DFT results

formula  system  functional  remark  result
β-Ga₂O₃  vanadium substitutional on gallium, charge 0, spin 1, on the Ga site with 6 O at a mean 2.00 Å, about Cs symmetry, nucleus: V with 6 O at 1.95 to 2.09 Å, part of the defect and with the most spin  DD-PBE0 on HSE06 geometries  not checked against measurements  ⁵¹V nuclear quadrupole coupling constant (NQCC) 8.01 MHz
amorphous In-Zn-O with In:Zn = 2:1  O atom (bonded to 1 In and 3 Zn; to 2 In and 2 Zn without the defect; 3.47 Å from the defect) at an O vacancy (charge 0; the missing O was bonded to 3 In; nearest metals In at 1.7 Å, In at 2.3 Å, In at 2.5 Å, In at 3.0 Å and In at 3.2 Å)  DFT-r2SCAN  not checked against measurements; a learned potential made the glass; the structure isn't a minimum in HSE06; with the core hole its sign may differ  initial-state ΔBE(O 1s) vs. the O mean in the defect-free film -0.39 eV; initial-state contribution to the O 1s binding energy shift, referenced to the same atom with no defect present -0.25 eV
Al_4 adsorbed on TMS-functionalized α-cristobalite SiO₂(101) (2.4 O-TMS and 2.4 OH groups per nm²)  lowest form found, unreacted with the surface  rev-vdW-DF2  the same calculation in r2SCAN+rVV10 missed its lab check; may include a change of the surface itself; an atom lies within the surface; includes the cost of raising sunken adatoms to the surface; rests on an intact structure that is metastable against reacting with the surface  energy per atom to break the cluster up completely into isolated adatoms on the surface 0.92 eV; single-atom removal energy, referenced to an isolated adatom on the surface 1.64 eV
bilayer of GaSe-type Ga2SSe (S-Ga-Ga-Se from the bottom) on SnS2 in AbC BaaB stacking  sites lettered from the bottom, anions in capitals, strained to a common lattice  rev-vdW-DF2 with spin-orbit coupling  not checked against measurements  valence-band maximum (VBM) energy referenced to the upper vacuum level, at a fraction 0.24 of the path from Γ to K -5.974 eV; VBM weight on layer 1 from the bottom 10 %; VBM weight on layer 2 from the bottom 90 %; conduction band edge at M with respect to the vacuum level above the slab -5.221 eV; share of the CBM partial charge density in layer 1 from the bottom 99 %; share of the CBM partial charge density in layer 2 from the bottom 1 %
the product complex of the gas-phase ligand exchange RuF5 + BCl3 → RuClF4 + BCl2F  quartet  PBE0-D3(BJ)//ωB97X-D3(BJ)  not checked against measurements  enthalpy relative to the separated reactants at 298 K -123.3 kJ mol⁻¹
α-Al₂O₃  Mg(Al)–Mg(Al) complex, charge 0, spin 1, about Ci symmetry, nucleus: O with 4 Al at 1.85 to 2.00 Å, 2.62 Å from the atom with the most spin, mean of 2 alike  r2SCAN on HSE06 geometries  -  electric quadrupole interaction constant eQV_zz/h of O-17 2.02 MHz; net unpaired spin inside the atomic Voronoi polyhedron 0.031 electrons
splitting of Si(OH)₃-OH at its Si-O bond by H₂PO₄⁻ dissolved in water  3 further explicit waters, etchant at 1 mol/L, associative path  LC-ωPBE-D3(BJ)/SMD//B3LYP-D4  this method missed its lab check  ΔG‡(TS1) vs. separated reactants (Si–O formation, 25 °C) 39.2 kJ mol⁻¹; ΔG for forming the first intermediate, an adduct, from the separate reactants at 25 °C 36.8 kJ mol⁻¹; relative Gibbs energy of TS2 (2 H transfers, 25 °C, separated reactants = 0) 54.4 kJ mol⁻¹; relative Gibbs energy of the adduct INT2 (25 °C, separated reactants as zero) 47.0 kJ mol⁻¹; Int3 adduct free energy vs. free reactants (25 °C) 45.2 kJ mol⁻¹
amorphous In-Ga-Zn oxide (In:Ga:Zn = 5:1:6)  Ga atom (neighbours O at 1.84, 1.88, 1.88, 2.00 and 2.08 Å; nearest metal Zn at 2.98 Å), defect-free, quenched sample 5  HSE06 ΔSCF on r2SCAN geometries  not checked against measurements; a learned potential made the glass  E_B(Ga 2p) − ⟨E_B(Ga 2p, defect-free film)⟩ -0.39 eV
Pd_5 cluster adsorbed on Rh(111)  lowest form found, unreacted with the surface  DFT-PBEsol  the same calculation in r2SCAN+rVV10 missed its lab check; a larger cell may hold a lower, longer shape  single-atom removal energy, referenced to an isolated adatom on the surface 0.68 eV
a-InGaZnO (In:Ga:Zn = 2:1:2)  In atom (bonded to 5 O; to 4 O without the defect; 3.96 Å from the defect) at interstitial H (charge -1; as H on metal; nearest metals In at 1.8 Å, In at 2.0 Å, Zn at 2.4 Å, Zn at 2.7 Å and In at 3.2 Å)  DFT-r2SCAN  such values missed their lab check, which had only other elements; a learned potential made the glass; usually not the lowest form at this charge  C_Q(¹¹⁵In) -184 MHz; asymmetry parameter η of the electric field gradient tensor 0.88
amorphous In-Ga-O with In:Ga = 2:1  O atom (neighbours Ga at 2.02 Å (which has 5 O), Ga at 2.02 Å (5 O), In at 2.11 Å (5 O), In at 2.36 Å (6 O); 3.03 Å from the defect) at an O vacancy (charge 0; the missing O was bonded to 2 In and 2 Ga; nearest metals In at 1.8 Å, Ga at 1.8 Å, In at 2.1 Å, Ga at 2.3 Å and Ga at 3.7 Å)  LAK with a full core hole on r2SCAN geometries  such values missed their lab check; a learned potential made the glass  chemical shift of the O K absorption edge onset vs. the same atom with the defect absent -0.03 eV; O K-edge XAS centroid shift vs. the same atom in the defect-free structure 0.19 eV
ZnO (P63mc) with As on 1.39% of the Zn sites (5.9×10²⁰ cm⁻³)  periodic array of neutral dopants, at the undoped r2SCAN lattice, site symmetry m, no spin-orbit coupling  LAK on r2SCAN geometries  not checked against measurements; another form is close in energy, and other methods may prefer it  rigid-band Fermi level above the CBM of the pristine host at the same electron density 0.835 eV; rigid-band density of states at the Fermi level of the undoped host at the same electron concentration 1.4e+21 per eV per cm³